Computed values

* Al2GaInSe3Te (Cm), atomically thin sheet, thickness 1 layer: MACE-MPA-0+D3(BJ) (machine-learned potential) cleavage energy 0.25 J m⁻²
* ZrSn3Se8 (P-3m1), sheet, 2 layers: PET-MAD-S 1.6+D3(BJ) (machine-learned potential) cleavage energy 0.33 J m⁻²